r2SCAN+rVV10 predicts that Ru3IrGa4 [Im-3m] (remark: doubtful: it includes the strain energy of another functional's geometry) has an energy of mixing ΔE_mix (reference states: IrGa and RuGa, both in space group Pm-3m) of -37.51 meV atom⁻¹.